We ran r2SCAN+D3(BJ) on aluminum-site lead in ordered AlAs0.75P0.25 [No. 215] (site fraction 1/16) (remark: doubtful: it includes the strain energy of another functional's geometry) and found that its substitution energy is 2.41 eV.

We ran r2SCAN+D3(BJ) on selenium-site chlorine in BiSb3SeTe5 [No. 160] (site fraction 1/4) and found that its substitution energy is -0.20 eV.

When vanadium-site titanium in Nb4VC2N3 [No. 187] (site fraction 1/4) is calculated with PBE, the substitution energy is -0.10 eV.

When yttrium-site calcium in YRu2Si2 [No. 139] (site fraction 1/5) is calculated with r2SCAN+SOC (remark: doubtful: it includes the strain energy of another functional's geometry), the substitution energy is 1.09 eV.

We ran PBEsol on Ni substituting for Si in LaRu2Si2 [I4/mmm] (1 in 10) and found that its substitution energy is 2.75 eV.

When titanium-site niobium in ordered Hf0.5Ti0.5Cl4 [No. 3] (site fraction 1/4) is calculated with PBE+D3(BJ), the substitution energy is 1.85 eV.

When germanium-site tin (next to 1 Ge and 3 Si) in ordered Ge1.5Si1.5C [No. 156] (site fraction 1/12) is calculated with PBE, the substitution energy is 1.18 eV.

We ran PBE on silicon-site carbon (next to 1 Co, 6 Ni and 6 Si) in CoNi3Si4 [No. 146] (site fraction 1/16) and found that its substitution energy is 3.76 eV.

When cadmium-site indium in ordered Cd0.5Mg0.5S [No. 156] (site fraction 1/9) is calculated with PBE (remark: doubtful: it includes the strain energy of another functional's geometry), the substitution energy is 1.15 eV.

When zinc-site cadmium in B32 LiZn (site fraction 1/16) is calculated with PBEsol (remark: doubtful: it includes the strain energy of another functional's geometry), the substitution energy is -0.03 eV.

We ran PET-OMat-S (machine-learned potential) on tantalum-site vanadium in TaNb2N3 [No. 187] (site fraction 1/4) and found that its substitution energy is 0.18 eV.

We ran LDA on magnesium-site antimony in ordered Mg0.5Zn0.5O [No. 115] (site fraction 1/8) and found that its substitution energy is 5.77 eV.